Within WC, Sn3Si2CGe4 in C2 (remark: doubtful: it includes the strain energy of another functional's geometry) is found to have an energy of mixing from Si5CGe4 and Sn5CGe4 in the I-4 structure of 5.205 meV/atom.

Within DFT-HSE06, SnSi4CGe4 in No. 1 (remark: doubtful: it includes the strain energy of another functional's geometry) is found to have an energy of mixing from Si5CGe4 and Sn5CGe4 in the I-4 structure of 10.00 meV/atom.